Computed values

[Sn(C2H8N2)(OH)]⁺ dissolved in water, trigonal pyramidal, singlet, ligand bound by 2 amine N; ligand, in any protonation state: ethylenediamine by B3LYP-D4/C-PCM with 12 explicit outer waters -> mean tin–amine nitrogen bond length 2.353 Å, average tin–hydroxide bond distance 2.107 Å, no. of H-bonds donated to outer H₂O 4, no. of H-bonds accepted from outer H₂O 2
zinc-blende gallium phosphide (space group F-43m, cubic), gallium-on-phosphorus antisite (Ga_{P}), charge -1, spin 1/2, about Cs symmetry, nucleus: P with 4 Ga at 2.35 to 2.41 Å, 3.78 Å from the atom with the most spin, mean of 2 alike by HSE06 (remark: the isotropic part lacks core polarization) -> ³¹P A-tensor principal component of least magnitude 48.7 MHz, middle principal phosphorus-31 HFC value by magnitude 50.0 MHz, largest-magnitude eigenvalue of A(³¹P) 95.5 MHz
α-aluminum oxide (space group R-3c, rhombohedral), fluorine-carbon pair (F_{O}–C_{O}), defect charge 0, electron spin 1/2, point symmetry ~C1 by HSE06 -> N↑ − N↓ summed over all Al atoms 0.11 electrons, N↑ − N↓ summed over all C atoms 0.73 electrons, N↑ − N↓ summed over all F atoms 0.00 electrons, N↑ − N↓ summed over all O atoms 0.16 electrons
4H-silicon carbide (space group P63mc, hexagonal), phosphorus-magnesium pair (P_{C}–Mg_{Si}), 4H polytype, charge +2, spin 3/2, on the quasi-cubic site of C and the quasi-cubic site of Si, about C3v symmetry, nucleus: Si with 4 C at 1.85 to 1.88 Å, 1.85 Å from the atom with the most spin, mean of 6 alike by DD-PBE0 on HSE06 geometries (remark: the isotropic part lacks core polarization) -> A_iso(²⁹Si) 9.26 MHz, b(²⁹Si) (A∥ = a + 2b) -0.22 MHz
α-cristobalite SiO2(101) with 4.9 single silanols per nm², reaction O-Mg(C5H5)* + N2H4 → O-Mg(NHNH2)* + CpH (co-reactant's ligand exchange; following O-H* + MgCp2 → O-Mg(C5H5)* + CpH; the grafted Mg is bonded to one O and one OH of the surface), 1.63 nm² cell by r2SCAN+rVV10 -> saddle-point distance R(H···C) of the bond formed in the reaction 1.27 Å, saddle-point distance R(Mg···N) of the bond formed in the reaction 2.06 Å, TS bond length of the scissile N-H bond 1.56 Å, Mg-C distance at the transition state (a bond that the reaction breaks, shortest of 5) 2.36 Å, Mg-C distance at the transition state (a bond that the reaction breaks, longest of 5) 3.03 Å, lower limit on ν_i of the TS imaginary mode 545 cm-1
indium phosphide (space group F-43m, cubic), ordered substitutional alloy with Sb occupying 1/8 of the P sites, electrically neutral F-43m cell of In8P7Sb, tensile test along [111], fully relaxed apart from the imposed strain by RPBE -> tensile Cauchy stress σ at a strain of 1% 0.86 GPa, tensile Cauchy stress σ at a strain of 2.5% 2.16 GPa, tensile Cauchy stress σ at a strain of 5% 4.15 GPa, tensile Cauchy stress σ at a strain of 7.5% 5.89 GPa, tensile Cauchy stress σ at a strain of 10% 7.23 GPa, tensile Cauchy stress σ at a strain of 12.5% 8.07 GPa
IrAl (space group Pm-3m, cubic), lithium incorporated on the iridium sublattice (Li_{Ir}) by PBEsol on r2SCAN geometries (remark: not checked against measurements; may not be converged with the cell's size) -> solution energy of Li relative to bulk Li and bulk Ir 0.49 eV
[Zr(C4H4O6)(OH)(H2O)4]⁺ dissolved in water, pentagonal bipyramidal, singlet, ligand bound by 1 alcohol O and 1 carboxyl O, protonated at alcohol O and carboxyl O; ligand, in any protonation state: L-tartrate by ωB97M-V/SMD//B3LYP-D4 with 12 explicit outer waters -> total IAO charge on the outer water molecules 0.39 e
iridium monosilicide (space group Pnma, orthorhombic), rhodium incorporated on the silicon sublattice (Rh_{Si}), element-rich limits at μ_i = μ_i(pure element) or where a vacancy formation energy reaches zero, other compounds neglected by RPBE on r2SCAN geometries (remark: not checked against measurements) -> dissolution energy of Rh from bulk Rh (Ir-rich) 1.63 eV, dissolution energy of Rh from bulk Rh (Si-rich) 2.96 eV
an antiparallel bilayer of CdI2-type ZnBr2 on SnSe2 in AbC CbA stacking, sites lettered from the bottom, anions in capitals, strained to a common lattice by optB86b-vdW (remark: not checked against measurements; sensitive to the choice of valence shells) -> E_tot − E_tot(AbC AcB stacking) 68.04 meV per unit cell, interlayer distance between facing atomic planes 3.816 Å
reaction Hf(CH3O)(MeCp)2(CH3)* → Hf(MeCp)2(CH3)* + CH3O* on Hf/N-terminated HfN(100) by harmonic transition-state theory on r2SCAN+rVV10//rev-vdW-DF2 (remark: the same calculation in rev-vdW-DF2 missed its lab check on barriers) -> log10(k_f/s⁻¹) at 200 °C 0.7, log10(k_f/s⁻¹) at 300 °C 2.7, log10(k_f/s⁻¹) at 400 °C 4.0, log10 of the reverse rate constant in s⁻¹ at 300 °C, per site at unit coverages 3.9, base-10 logarithm of the reactive sticking coefficient at 300 °C 0.0
aminated monoclinic HfO2(001), with 3.8 bridging NH2 and 3.8 bridging OH per nm², then modified (added HF: 5.7 per nm²), recoil ejection of F from the surface, momentum imparted along the outward normal to F lying 2.32 Å below the uppermost atom and held to the surface by 1 F-Hf bond, 1.06 nm² surface cell at 0 K by r2SCAN molecular dynamics (remark: not checked against measurements; the fragment may still share charge with the slab where its flight was stopped) -> outward E_kin of F after escape (estimate for 8.616 eV recoil) 0.21 eV